At the DFT (PBE) level, rhombohedral Cu1 Nb1 O3(11$\bar{2}$0) (R$\bar{3}$c) (5.1 Å thick layer) (remark: doubtful: it includes the strain energy of another functional's geometry) shows a surface energy σ of 0.6 J m-2.
At the PBE+rVV10L level, monoclinic Bi1 Ge2 Sb1 Se1 Te4 (Cm) (remark: doubtful: it includes the strain energy of another functional's geometry) shows an alloy formation enthalpy from the Cm parent compounds Ge$_{2}$BiSbTe$_{5}$ and Ge$_{2}$BiSbSe$_{5}$ of 0.781 meV atom⁻¹.